Computed values

[DFT-r2SCAN] tetragonal TiYAs (P4/nmm): magnetic moment on the yttrium atom = 0.17 μ_B, magnetic moment on the titanium atom = 0.11 μ_B
[DFT-r2SCAN] hexagonal Sn2ZnY6 (P-62m): magnetic moment on the zinc atom = -0.06 μ_B, magnetic moment on the tin atom = -0.07 μ_B
[r²SCAN+rVV10] K2NiCrSe4 (Fddd): magnetic moment on the nickel atom = 1.00 μ_B, magnetic moment on the chromium atom = -1.75 μ_B, magnetic moment on the selenium atom = 0.14 μ_B
[DFT-r2SCAN] rhombohedral AgK6F12 (R-3): magnetic moment on the silver atom = -0.96 μ_B
[DFT-r2SCAN] monoclinic K3GdP2O8 (P21/m): magnetic moment on the gadolinium atom = 6.86 μ_B
[DFT-r2SCAN] monoclinic PtAg2O4 (C2/m): magnetic moment on the silver atom = 0.21 μ_B, magnetic moment on the platinum atom = 0.35 μ_B
[DFT-r2SCAN] BaCa2MgCu (P4/mmm): magnetic moment on the barium atom = 0.14 μ_B
[DFT-r2SCAN] cubic TaPuBa2O6 (Fm-3m): magnetic moment on the plutonium atom = 4.26 μ_B, magnetic moment on the tantalum atom = 0.03 μ_B
[r²SCAN+rVV10] hexagonal V3TaTe8 (P-6m2): magnetic moment on the tantalum atom = 0.40 μ_B
[DFT-r2SCAN] cubic Fe4MgY (F-43m): magnetic moment on the yttrium atom = -0.39 μ_B, magnetic moment on the magnesium atom = -0.19 μ_B, magnetic moment on the iron atom = 2.68 μ_B
[r²SCAN+U] trigonal barium cuprate (P3121): magnetic moment on the copper atom = 0.60 μ_B, magnetic moment on the oxygen atom = 0.17 μ_B
[DFT-r2SCAN] orthorhombic PdNa2P (Cmcm): magnetic moment on the palladium atom = 0.12 μ_B, magnetic moment on the phosphorus atom = 0.11 μ_B
[DFT-r2SCAN] orthorhombic SrEuO4B (Pnma): magnetic moment on the europium atom = 5.95 μ_B
[r²SCAN+rVV10] K3GdP2S8 (P21): magnetic moment on the gadolinium atom = 6.98 μ_B
[DFT-r2SCAN] orthorhombic NiCo5Mn6 (Immm): magnetic moment on the nickel atom = 0.90 μ_B
[r²SCAN+rVV10] monoclinic Pa2CeRb2Te6 (C2/m): magnetic moment on the cerium atom = 1.08 μ_B, magnetic moment on the protactinium atom = 1.33 μ_B
[r²SCAN+U] RbV(SO4)2 (P-3): magnetic moment on the vanadium atom = 1.58 μ_B
[r²SCAN+U] Cr2MoF8 (C2/m): magnetic moment on the chromium atom = 2.76 μ_B, magnetic moment on the molybdenum atom = -1.73 μ_B
[DFT-r2SCAN] Y3ScMg6 (P21/m): magnetic moment on the scandium atom = -0.05 μ_B
[DFT-r2SCAN] monoclinic NpAgLi2S4 (P2/m): magnetic moment on the silver atom = -0.14 μ_B, magnetic moment on the neptunium atom = 2.63 μ_B
[r²SCAN+U] Li2MnF4 (P4322): magnetic moment on the manganese atom = 4.21 μ_B
[r²SCAN+U] monoclinic ScCeRbCl6 (C2/c): magnetic moment on the cerium atom = 1.23 μ_B, magnetic moment on the scandium atom = 0.44 μ_B
[r²SCAN+rVV10] tetragonal GdTl9Se6 (I4/m): magnetic moment on the gadolinium atom = 6.99 μ_B
[DFT-r2SCAN] alpha-plutonium sesquioxide: magnetic moment on the oxygen atom = -0.05 μ_B